First-principles data

rhombohedral Y4SeS2(11-20) surface in R-3m, 5.8 Å film by HSE06 → N(E) within ~0.2 eV of EF 0.608 states/eV per atom
dhcp FeH in P63/mmc by r²SCAN → N(E) within ~0.2 eV of EF 0.468 states/eV per atom, spin polarisation in the vicinity of the Fermi level -64.37 %, maximum local spin moment 2.621 Bohr magnetons
tetragonal HgPt(110) surface in P4/mmm, 12.6 Å film by WC (remark: doubtful) → N(E) within ~0.2 eV of EF 0.367 states/eV per atom
L21 InAg2Y(110) surface, 7.3 Å film by r2SCAN+rVV10 → N(E) within ~0.2 eV of EF 0.579 states/eV per atom
AuCu3-type Tl3Y(111) surface, 5.4 Å film by PBEsol (remark: doubtful) → N(E) within ~0.2 eV of EF 0.718 states/eV per atom
hexagonal CuPtNb(11-20) surface in P-6m2, 10.8 Å film by PBEsol → N(E) within ~0.2 eV of EF 0.884 states/eV per atom
V2GaC in R-3m, (11-20) surface, 5.8 Å film by PBEsol → N(E) within ~0.2 eV of EF 0.718 states/eV per atom
Ca2W2N5 in C2/m, (001) surface, 11.4 Å film by HSE06 → N(E) within ~0.2 eV of EF 0.172 states/eV per atom
RhFe5, film with its surfaces parallel to the (100) planes, about 13 Å thick by PBEsol → N(E) within ~0.2 eV of EF 1.017 states/eV per atom, spin polarisation in the vicinity of the Fermi level -17.10 %, maximum local spin moment 2.960 Bohr magnetons
orthorhombic Cu4Ag5(010) surface in Fmm2, 11.8 Å film by PBEsol → N(E) within ~0.2 eV of EF 0.332 states/eV per atom
orthorhombic CrZr2N3(001) surface in Immm, 9.3 Å film by PBEsol → N(E) within ~0.2 eV of EF 0.351 states/eV per atom, spin polarisation in the vicinity of the Fermi level 6.09 %, maximum local spin moment 2.283 Bohr magnetons
tetragonal In4AgY5 in P4/mmm by HSE06 → N(E) within ~0.2 eV of EF 0.481 states/eV per atom
monoclinic La2C2O(010) surface in C2/c, 8.6 Å film by TM → N(E) within ~0.2 eV of EF 0.268 states/eV per atom
tetragonal InAgZr2(110) surface in P4/mmm, 8.8 Å film by HSE06 (remark: doubtful) → N(E) within ~0.2 eV of EF 0.924 states/eV per atom
tetragonal Mo4VTa5(110) surface in P4/mmm, 9.0 Å film by WC → N(E) within ~0.2 eV of EF 0.941 states/eV per atom
tetragonal Ni4TiP2(001) surface in P42/mnm, 5.3 Å film by HISS → N(E) within ~0.2 eV of EF 0.521 states/eV per atom